Computed values

Within PBE0@PBE, the (11-20) surface of Cd2PI [P3m1] (4.3 Å film) is found to have an electron affinity of 2.78 eV.

Within PET-MAD-S 1.6 (machine-learned potential), the (110) surface of cubic BSb [F-43m, #216] (film 9.3 angstroms in thickness) is found to have a surface energy of 1.38 J/m2.